r2SCAN+rVV10 run on I41md NbAs(001) on Pnnm FeP2(101) finished: interface dipole = -0.38 eV
DFT-r2SCAN run on CsBiNb2O7 (space group Pmc21) finished: rms displacement along one axis at 0 K (Cs) = 0.047 Å, rms displacement along one axis at 0 K (Bi) = 0.033 Å, rms displacement along one axis at 0 K (Nb) = 0.033 Å, rms displacement along one axis at 0 K (O) = 0.061 Å
r2SCAN+U run on V₃O₇ (trivanadium heptoxide) (space group P2₁) finished: theoretical least direct gap = 0.62 eV
DFT-r2SCAN run on Ba2RhIrSn4 (space group Amm2) finished: field gradient's asymmetry (Rh) = 0.55, field gradient Vzz (Ir) = -11.4 ×10²¹ V/m², field gradient's asymmetry (Ir) = 0.95, quadrupole coupling size (Ir) = 225 MHz, highest NQR line (Ir) = 129 MHz
r2SCAN+rVV10 run on Ag₂Sb₃Te₃Se₂ (space group I4/mmm) finished: daylight through a 10 nm film = 23 %
HSE06 + SOC run on Ca₂Sn₃O₈ (space group C2/m), hole carriers (remark: The holes are so heavy that they may hop rather than move in bands, which the calculation assumes) finished: Seebeck coefficient at 900 K (doping 1e+18 per cm³) = 872 μV/K, Seebeck coefficient at 900 K (doping 1e+19 per cm³) = 674 μV/K, Seebeck coefficient at 900 K (doping 1e+20 per cm³) = 476 μV/K, Seebeck coefficient at 900 K (doping 1e+21 per cm³) = 278 μV/K
r2SCAN+rVV10 run on SrBi₂SnS₆ (space group R3) finished: rms displacement at 298 K (S, c) = 0.129 Å, rms displacement at 298 K (S, perpendicular to c) = 0.124 Å
r2SCAN + SOC run on MgFeRh (space group P4/nmm) finished: orbital moments (spins along c, Fe) = 0.055 μB, orbital moments (spins along c, Rh) = 0.042 μB, orbital moments (spins along a, Fe) = 0.053 μB, orbital moments (spins along a, Rh) = 0.042 μB
DFT-r2SCAN run on SrIrPdGe2 (space group P4/nmm), 193Ir Mössbauer spectrum finished: quadrupole splitting (Ir) = -0.53 mm/s, field gradient Vzz (Ir) = -3.47 ×10²¹ V/m², field gradient's asymmetry (Ir) = 0.00
HSE06 + SOC run on Mg₂V₂O₇ (magnesium pyrovanadate) (space group P-1), hole carriers (remark: The holes are so heavy that they may hop rather than move in bands, which the calculation assumes) finished: highest power factor over relaxation time (300 K) = 8.5 ×10¹⁰ W/(m K² s), highest power factor over relaxation time (600 K) = 11 ×10¹⁰ W/(m K² s), highest power factor over relaxation time (900 K) = 11 ×10¹⁰ W/(m K² s)
DFT-HSE06 run on zinc blende GeSi, point defect Cu_{Si} finished: transition level above valence band (0/-1) = 0.35 eV, transition level below conduction band (0/-1) = 0.75 eV, transition level above valence band (-1/-2) = 0.80 eV, transition level below conduction band (-1/-2) = 0.29 eV
r2SCAN+rVV10 with HSE06 band edges run on Ba₃Sr₃Sb₂N₂ (space group P6₃/mmc), point defect V_{N}, at the allowed chemical potentials that minimize its formation energy (remark: further charges may be stable) finished: formation energy with Fermi level in mid gap = -0.39 eV
r2SCAN+rVV10 run on Rb₃Ce₂PuS₆ (space group C2/m) finished: mean Bader basin volume (Rb) = 28.1 Å³, mean Bader basin volume (Ce) = 20.7 Å³, mean Bader basin volume (Pu) = 21.1 Å³, mean Bader basin volume (S) = 33.9 Å³
DFT-r2SCAN run on HfFe₂Al₁₀ (space group Cmcm) finished: mean Bader charge (Fe) = -5.29 e, mean Bader charge (Al) = 0.93 e
DFT-r2SCAN run on MnCoPt₆ (space group P4/mmm) finished: quadrupole coupling size (Mn) = 0.423 MHz, highest NQR line (Mn) = 0.127 MHz
DFT-r2SCAN run on YbSeO4 (space group Cmcm) finished: electrons per atom (filled shells, Yb 4f) = 13.8
r2SCAN with HSE06 band edges run on Ba₂InGaO₅ (space group Imma), point defect Hᵢ finished: transition level below conduction band (+1/-1) = 0.53 eV
r2SCAN+rVV10 run on Ba₂S (space group P4/nmm) finished: net moment = 0.00 μB/atom
DFT-r2SCAN run on Co2Ni3Pt3 (space group Pmmm) finished: field gradient Vzz (Co) = -2.97 ×10²¹ V/m², field gradient's asymmetry (Co) = 0.82, quadrupole coupling size (Co) = 30.2 MHz, highest NQR line (Co) = 6.01 MHz
r2SCAN+rVV10 run on W₀.₇₅Cr₀.₂₅Te₂ (space group P6₃/mmc), random-alloy phase finished: mean sizes of spin moments in atomic spheres (W) = 0.20 μB
DFT-r2SCAN run on FeAl₁₂ (space group Im-3) finished: Neel temperature = 410 K, mean field temperature = 458 K, Curie Weiss temperature = -237 K, magnon bandwidth = 292 meV
r2SCAN shifted to the HSE06 gap run on NaIrIO6 (space group P312) finished: direct absorption at 589 nm = 15 per μm
r2SCAN with HSE06 band edges run on Ga₇AlP₈ (space group F-43m), point defect V_{Ga}, on the 4a site, fractional coordinates 0, 0, 0 (remark: further charges may be stable) finished: transition level above valence band (+3/+1) = 0.57 eV, transition level below conduction band (+3/+1) = 1.70 eV
r2SCAN + SOC run on Y3ScS6 (space group P21/m) finished: undoped Seebeck coefficient with scattering by density of states (600 K) = 58 μV/K
DFT-r2SCAN run on YZnF6 (space group Fm-3m) finished: spin wave stiffness = 1050 meV Å², exchange stiffness = 3.1 pJ/m
DFT-r2SCAN run on Ba₃GdFe₂O₉ (space group P3m1) finished: Curie Weiss temperature = -38 K
DFT-r2SCAN run on Ca₃PdAu₂Sn₃ (space group P-62m) finished: quadrupole coupling size (Pd) = 25.7 MHz, highest NQR line (Pd) = 7.70 MHz, field gradient Vzz (Au) = 32.3 ×10²¹ V/m², field gradient's asymmetry (Au) = 0.00, quadrupole coupling size (Au) = 428 MHz, highest NQR line (Au) = 214 MHz
r2SCAN+rVV10 with HSE06 band edges run on orthorhombic RbO (001) with a tetragonal Bi₂O₂Se (103) overlayer (remark: this method missed its lab check) finished: valence offset (film less substrate) = -0.65 eV
DFT-r2SCAN run on RbMnBi (space group P4/nmm) finished: Neel temperature = 227 K, fastest magnon speed = 23 km/s
r2SCAN+rVV10 run on tetragonal NbAs (001)/monoclinic HfZrO₄ (001) [ferroelectric hafnia (100)] interface finished: shortest distance across = 2.20 Å, interface dipole = -0.01 eV
r2SCAN + SOC run on Sc2GeS4 (space group Pnma) finished: undoped carriers of each sign (600 K) = 1.6e+14 per cm³
DFT-r2SCAN run on Pt₅InTe (space group P4/mmm) finished: field gradient Vzz (Te) = 2.85 ×10²¹ V/m²